Computed values

TaNbAsP [Pc], ε_biax = +1% in the (010) plane by SOGGA → E_strained − E_unstrained 4.331 meV atom⁻¹, average in-plane normal stress (+ tensile, − compressive) 4.428 GPa
Ti2CO [P4/mmm] by MACE-MPA-0 (machine-learned potential) → min. optical phonon freq. at Γ (imag. as negative) 205.7 cm⁻¹
WFe2ScN [P4/mmm] by r2SCAN → heat of formation -0.08 eV atom⁻¹
Ag3PSe4 [P-43m] by r2SCAN → theoretical density 5.519 g/cm3, average nearest-neighbor distance 2.397 Å, lattice parameter a 5.865 Å, mean P-site bond distance (CN = 4) 2.243 Å
ordered La3As1.5P0.5 [Cm], +1.5% strain along the [100] axis, no transverse cell relaxation by PBEsol → min. optical phonon freq. at Γ (imag. as negative) 60.98 cm⁻¹
BaSnN [P42/mmc] by r2SCAN → calculated E_gap 0.00 eV
tungstenite (tungsten disulfide) [P63/mmc], at 1.5 GPa by PBEsol on HSE06 bands+SOC → directionally averaged electron mobility at 300 K 265.0 cm²/Vs, electron mobility (⊥ c, 300 K) 258.6 cm²/Vs, electron mobility along the c axis at 300 K 277.9 cm²/Vs, directionally averaged hole mobility at 300 K 1128 cm²/Vs, hole drift mobility μp (⊥ c, T = 300 K) 1341 cm²/Vs, μh,c (300 K) 700.4 cm²/Vs
Ti2PbO2 [I4/mmm] by PBEsol+DMFT → highest long-lived on-site d-electron moment in the paramagnetic (PM) phase 0.448 Bohr magnetons, largest unscreened (instantaneous) d-shell local moment 1.453 Bohr magnetons, mass enhancement factor 1.692
HfZr4Ag [P4/mmm] by PBEsol → electron-phonon resistivity at 300 K 71.3 μΩ-cm
Ga2AlAs3 [P3m1], ε_biax = +1.2% in the (0001) plane by PBEsol → E_strained − E_unstrained 3.258 meV atom⁻¹, average in-plane normal stress (+ tensile, − compressive) 1.877 GPa
SrGaAs [P3m1] by AM05 → V/N 25.4 Å3/atom
NbCoAg [P63/mmc] by PBEsol → magnetic moment 0.35 μB per atom